* AlN(0001), with OH on three in four of the top Al atoms and H2O on the rest, after adsorbing 4.0 HCl per nm², 1.00 nm² cell: r2SCAN+rVV10 (remark: a rebuilt layer, which a real surface needn't reach; the polar slab has an unscreened field; the starting surface has a lower form) shift of the vacuum level from the unmodified surface (against the potential deep in the slab) 1.00 eV
* Br-adsorbed Si(111) (θ = 3.9 Br/nm², clean starting surface: 2×2 with adatoms and rest atoms), cell area 1.53 nm²: RPBE//r2SCAN+rVV10 (remark: r2SCAN+rVV10 missed its lab check on level shifts) shift of the vacuum level from the unmodified surface (against the potential deep in the slab) 0.41 eV